formula	space group	system	functional	remark	result
tungsten silicide	-	[1-11]-oriented step edge on the (110) face, C11b structure, unreconstructed, one layer high, from the vicinal (2 1 -1) surface with terraces 5.9 Å wide, second lowest-energy edge termination in PBEsol at midway chemical potentials, whose least coordinated atom is Si with 5 neighbours, with 1 more Si atom per period than the crystal and its terraces would have	DFT-PBEsol	the same calculation in r2SCAN+rVV10 missed its lab check	formation energy per step period at the center of the chemical potential range bounded by the pure elements 517 meV; formation energy per unit length of step edge (chemical potentials centered between the pure-element bounds) 114.5 meV/Å; step energy per repeat unit under W-rich conditions (Δμ_W = 0 relative to elemental W) 853 meV; step energy per repeat unit under Si-rich conditions (Δμ_Si = 0 relative to elemental Si) 182 meV
AlN (wurtzite), Sc content 27.1% of cation sites	-	(0001) film at +1% biaxial strain, one quasi-random Al35Sc13N48 cell	DFT-r2SCAN	the same calculation in HSE06 missed its lab check	theoretical energy gap (counting any defect levels) 3.74 eV
diffusion of the Ge interstitial or interstitialcy along the Σ5 (310)[001] symmetric tilt grain boundary in diamond-cubic Si	-	charge 0	DFT-PBEsol	not checked against measurements	segregation energy relative to the same defect in bulk Si (negative = favorable) -1.19 eV
the gas-phase reaction Al(CH3CH(CH3)O)(N(CH3)2)2 → AlH(N(CH3)2)2 + CH3C(CH3)O	-	-	CCSD(T)//PBE0-D3(BJ)	not checked against measurements	Δ$_{r}$H(298 K) 177.0 kJ mol⁻¹
Ag at the Σ13 (510)[001] symmetric tilt grain boundary in fcc Cu	-	substituting for Cu, 3.07 solute atoms per nm²	r²SCAN + Landauer transport	this method missed its lab check on pure metals' clean boundaries; may not be converged	solute-induced increase in specific grain boundary resistance 0.024 fΩ m²; AR 0.136 fΩ m²; average reflection probability R 13.3 %; Landauer conductance divided by cross-sectional area 0.9787 ×10¹⁵ S/m²
HF$_{2}$⁻-mediated Si–O bond scission in the SiO$_{2}$ model cluster SiF$_{3}$-OSi(OSiH$_{3}$)$_{3}$ in water	-	3 further explicit waters, etchant at 1 mol/L, associative path	ωB97M-V/C-PCM//B3LYP-D4	this method missed its lab check; rough, as its top isn't a saddle	Gibbs free energy barrier at 25 °C (largest rise from the reactants or any preceding minimum) 32.1 kJ mol⁻¹; log10 of the Eyring rate constant per bond (s⁻¹) at 25 °C and 1 M etchant 7.2
CoSi2	Fm-3m	free-standing 1.23 nm thick (111) film, 12 atomic layers, both faces Si-terminated and cut 0.77 Å above the next Co layer, with 8.2 H atoms/nm² adsorbed in an ordered layer on the top face	DFT-r2SCAN	-	H height above the topmost atom of the film 0.94 Å; d$_{min}$(H_ads–Co) 1.59 Å; d$_{min}$(H_ads–Si) 1.71 Å
gas-phase reaction SnHF$_{2}$⁻ → SnHF⁻ + F	-	-	ωB97M-V//ωB97X-D3(BJ)	not checked against measurements	ΔE$_{diss}$(0 K) 5.36 eV
the aqueous reaction HF + SiH(OH)2(SiH3) → SiF(OH)2(SiH3) + H2	-	undissociated molecules at 1 mol/L in pure water, no explicit solvent	PBE0-D3(BJ)/SMD//B3LYP-D4	checked against only a few measurements; the continuum hydrates HF too weakly	Δ$_{r}$G(25 °C) -117.9 kJ mol⁻¹
the aqueous cleavage of the Ti-N bond of Ti(OOH)(OH)2-NHTi(OH)3 (a cluster model of titanium nitride in peroxide) by OH⁻	-	3 further explicit waters, etchant at 1 mol/L, hydrolysis	PBE0-D3(BJ)/SMD//B3LYP-D4	this method missed its lab check; includes the metal's uptake of water; the metal may hold too few waters; forms with a further bridge, which can be much lower, were left out	ΔG of the reactant complex vs. separated reactants (25 °C) -29.9 kJ mol⁻¹; free energy barrier to Ti–N bond breaking measured from the isolated reactants at 25 °C -21.7 kJ mol⁻¹; G(product complex) − G(separated reactants) at 25 °C -122.8 kJ mol⁻¹
amorphous oxide with a metal composition of In:Ga:Zn = 1:1:4	-	O atom (neighbours Ga at 1.89 Å (which has 5 O), Zn at 2.04 Å (4 O), Ga at 2.08 Å (5 O), In at 2.25 Å (5 O); H at 2.21 Å; 2.21 Å from the defect) at interstitial H (charge 0; as H on metal; nearest metals Zn at 1.8 Å, Zn at 2.1 Å, Ga at 2.4 Å, Zn at 2.4 Å and Zn at 2.9 Å)	HSE06 on r²SCAN geometries	a learned potential made the glass; this form is never the stable one in HSE06	Fermi contact coupling A$_{iso}$ of ¹⁷O -28.8 MHz; ¹⁷O HFC tensor principal value of least magnitude -10.0 MHz; intermediate-magnitude ¹⁷O A-tensor principal component -10.1 MHz; ¹⁷O hyperfine tensor eigenvalue of greatest magnitude -66.2 MHz
β-trisilicon tetranitride	No. 176	Au$_\text{i}$ defect, charge 0, spin 1/2, about C3h symmetry	PBEsol on HSE06 geometries	-	spin population summed over all Au atoms 0.41 electrons; spin population summed over all N atoms 0.51 electrons; spin population summed over all Si atoms 0.08 electrons